{"formula": "Te2Se", "sg": "R3m", "xc": "r2SCAN0", "theoretical minimum direct band gap [eV]": 1.569}
{"formula": "HfNb3Ru2N6", "sg": "P3m1", "xc": "PBEsol", "remark": "without LO-TO splitting", "highest optical phonon frequency at Γ [cm^-1]": 641}
{"formula": "CaAuB", "sg": "P-6m2", "xc": "HISS", "theoretical band-gap energy [eV]": 0.00}
{"formula": "Ti4NbMo3N4", "sg": "I4mm", "xc": "PBEsol", "density of states within about 0.4 eV of the Fermi energy [states/eV per atom]": 0.555, "Voigt–Reuss–Hill shear modulus [GPa]": 108.3, "E_VRH [GPa]": 283.9, "ω_max(Γ) of the simulation cell [cm^-1]": 658.1, "polycrystalline Poisson's ratio ν (Hill average)": 0.310, "v_L (polycrystal) [km/s]": 7.323}
{"formula": "ZrBaAs2O8", "sg": "P-3", "xc": "MACE-MPA-0+D3(BJ) (machine-learned potential)", "volume [Å^3/atom]": 15.7}
{"formula": "Nb4MoSi", "sg": "Cmmm", "xc": "PBEsol", "v_L (polycrystal) [km/s]": 5.626, "isotropic aggregate V_S [km/s]": 2.462, "Debye characteristic temperature from elastic data [K]": 326.3}
{"formula": "Au3AlGa2Se6", "sg": "C2/m", "xc": "PET-OMat-S (machine-learned potential)", "Voigt–Reuss–Hill shear modulus [GPa]": 12.49, "E_VRH [GPa]": 34.75, "ω_max(Γ) of the simulation cell [cm^-1]": 300.0, "polycrystalline Poisson's ratio ν (Hill average)": 0.391, "v_L (polycrystal) [km/s]": 3.163, "isotropic aggregate V_S [km/s]": 1.339}
{"formula": "ZnBeGe2As4", "sg": "I-4", "case": "+0.5% uniaxial strain along [110]", "xc": "WC", "volume [Å^3/atom]": 21.1}
{"formula": "pyrite-type GeN2", "sg": "Pa-3", "case": "at 15 GPa", "xc": "r²SCAN", "static relative permittivity": 13.2}
{"formula": "CdBeGeS2O2", "sg": "C2", "xc": "r²SCAN", "static relative permittivity": 11.2}
{"formula": "GaAu2Ti", "sg": "Fm-3m", "xc": "LDA", "ΔE_f [eV atom⁻¹]": -0.39}
{"formula": "Zn2Sn3Mg3O8", "sg": "P4mm", "xc": "HSE06", "theoretical band-gap energy [eV]": 1.38}
{"formula": "Sn2Ge3S2Se3", "sg": "R3m", "case": "-2.25% uniaxial strain along [0001], other dimensions held", "xc": "r²SCAN", "remark": "doubtful: the gap is so narrow that the bands may be crossed or inverted", "theoretical band-gap energy [eV]": 0.13}
{"formula": "GaPd2Sc3", "sg": "P4/mmm", "xc": "PBEsol", "electron-phonon resistivity at 300 K [μΩ cm]": 23.8}
{"formula": "SiSSe", "sg": "Cmmm", "xc": "rev-vdW-DF2", "volume [Å^3/atom]": 24.5}
{"formula": "NbZrSc2Ge2", "sg": "P-4m2", "xc": "PBEsol", "theoretical band-gap energy [eV]": 0.00}
{"formula": "Cs3TlF4", "sg": "R3m", "xc": "TM", "volume [Å^3/atom]": 25.4}
{"formula": "Cs5F4Cl", "sg": "C2/m", "case": "+1.12% shear strain between [100] and [010]", "xc": "HSE06", "theoretical band-gap energy [eV]": 6.54}
{"formula": "Ru2MoV3", "sg": "P4/mmm", "xc": "PBEsol", "stiffness matrix element C33 [GPa]": 445.9, "stiffness matrix element C44 [GPa]": 99.60, "direction-averaged Drude plasma frequency [eV]": 4.045, "Drude ħω_p (ab-plane component) [eV]": 4.257, "c-axis Drude plasma frequency [eV]": 3.583, "product of resistivity and electron mean free path, averaged over directions [10⁻¹⁶ Ω m²]": 10.49}
{"formula": "Y3AsTe2", "sg": "P-3m1", "case": "+1.5% biaxial strain in the (0001) plane", "xc": "LDA", "volume [Å^3/atom]": 26.4}
{"formula": "CsRbSe", "sg": "P4/nmm", "xc": "r²SCAN", "conduction-band effective mass [m_0]": 0.33}
{"formula": "Ga2NiRh3", "sg": "Cmmm", "xc": "HISS", "theoretical band-gap energy [eV]": 0.00}
{"formula": "Nb2WTa2", "sg": "I4mm", "xc": "PET-OMat-S (machine-learned potential)", "volume [Å^3/atom]": 17.8}
{"formula": "AlAuSr2", "sg": "R3m", "xc": "rev-vdW-DF2", "ΔE_f [eV atom⁻¹]": -0.48}